First-principles data

optB88-vdW run on tetragonal Ni3 Pt1(100) slab (#139), 3.6 Å thick layer finished: work function = 5.18 eV
hybrid DFT (HSE06) run on monoclinic O4 Sb1 Sc1 (#15), nitrogen substituting for oxygen (N(O)) (next to 2 Sb and 1 Sc), 1 out of 16 finished: computed widest gap near the Fermi level = 2.925 eV, computed gap between filled and empty levels = 2.925 eV, net spin moment of the cell = 1 μB, largest spin moment on one atom = 0.730 μB